Compound; Space group; System; Theory; Remark; ΔE_sub [eV]
rhombohedral Fr₃Cu₃As₂; R-3m; Te on the As site (Te_As), 1 in every 8 substituted; MS-PBEl; doubtful: it includes the strain energy of another functional's geometry; 0.23
anorpiment (As₂S₃); -; Sb on the S site (Sb_S) (site 5 of 6), 1 in every 24 substituted; r2SCAN+D3(BJ)-ATM; doubtful: it includes the strain energy of another functional's geometry; 1.47
Ti2Ge; I4/mmm; Pb substituting for Ge, 1 in 10; rVV10; doubtful: it includes the strain energy of another functional's geometry; 1.93
orthorhombic Ga₃AlP₂Sb₂; Cmm2; B on the Ga site (B_Ga) (site 2 of 2), 1 in every 12 substituted; DFT-HSE06; doubtful: it includes the strain energy of another functional's geometry; 1.63
orthorhombic Sn₅BiSb₄; Fmmm; Si on the Sn site (Si_Sn) (next to 1 Bi and 5 Sb), 1 in every 15 substituted; DFT (LDA); doubtful: it includes the strain energy of another functional's geometry; 0.78
monoclinic Cs₄AuHCl₂; P2/m; I on the Cl site (I_Cl) (site 1 of 2), 1 in every 8 substituted; DFT-HSE06; -; 0.66
Pb6SSe2Te3; P3m1; Ga substituting for Pb (site 1 of 6), 1 in 18; PET-OMat-S (machine-learned potential); -; 0.79
trigonal TaTi₂Sn₂Se₁₀; P3m1; P on the Se site (P_Se) (site 9 of 10), 1 in every 30 substituted; rVV10; -; 1.33
triclinic Ba₂CaAl₂As₄; P-1; Sn on the Al site (Sn_Al), 1 in every 8 substituted; DFT-r2SCAN; doubtful; 1.62
tetragonal FeSi₂; P4/mmm; Al on the Si site (Al_Si), 1 in every 36 substituted; DFT-PBEsol; -; -0.03
rhombohedral Cr₃PdN; R-3m; Cu on the Pd site (Cu_Pd), 1 in every 7 substituted; DFT-PBEsol; doubtful; 0.62
MgPt2In; P4/mmm; Fe substituting for Pt, 1 in 16; SevenNet-0 (machine-learned potential); -; 1.62